First-principles data

With PBEsol on HSE06 geometries, we obtain for a defect pair of a F-for-O substitution and a Lu-for-Hf substitution in m-HfO2 (charge -1, spin 1/2, on the O site with 3 Hf at a mean 2.08 Å, about C1 symmetry, nucleus: Hf with 7 O at 2.07 to 2.25 Å, 3.2 Å from the atom with the most spin) (remark: hardly checked against measurements for such a metal; the orbital term is left out, and may be large; the isotropic part lacks core polarization) an isotropic ¹⁷⁷Hf hyperfine coupling a of -10.5 MHz and an axial ¹⁷⁷Hf hyperfine coupling b (A∥ = a + 2b) of 5.53 MHz.

With PBEsol on HSE06 geometries, we obtain for a defect pair of a La-for-Zr substitution and an O vacancy in ordered Hf0.5Zr0.5O2 (#7) (polar orthorhombic phase, Hf and Zr in alternate (001) planes, charge 0, spin 1/2, on the O site with 1 Hf and 2 Zr at a mean 2.11 Å, about C1 symmetry, nucleus: Hf with 7 O at 2.03 to 2.26 Å, 3.51 Å from the atom with the most spin) (remark: the isotropic part lacks core polarization) an isotropic ¹⁷⁷Hf hyperfine coupling a of 24.5 MHz and an axial ¹⁷⁷Hf hyperfine coupling b (A∥ = a + 2b) of 0.72 MHz.

Calculations on a defect pair of a Hf-for-Al substitution and an Al vacancy in corundum (Al2O3) (charge +2, spin 2, about C1 symmetry, nucleus: Hf with 6 O at 1.93 to 2.22 Å, part of the defect, 4.4 Å from the atom with the most spin) with r2SCAN on HSE06 geometries (remark: the ground state is unsure; the isotropic part lacks core polarization) yield an isotropic ¹⁷⁷Hf hyperfine coupling a of -0.53 MHz and an axial ¹⁷⁷Hf hyperfine coupling b (A∥ = a + 2b) of 0.13 MHz.

Calculations on F on O's site next to interstitial H in HfSiO4 (I41/amd) (charge -1, spin 1/2, about C1 symmetry, nucleus: Hf with 7 O at 2.16 to 2.34 Å and 1 F at 2.26 Å, with the most spin) with PBEsol on HSE06 geometries (remark: hardly checked against measurements for such a metal; this charge is never the stable one; the orbital term is left out, and may be large; the isotropic part lacks core polarization) yield an isotropic ¹⁷⁷Hf hyperfine coupling a of 4.24 MHz and an axial ¹⁷⁷Hf hyperfine coupling b (A∥ = a + 2b) of -11.2 MHz.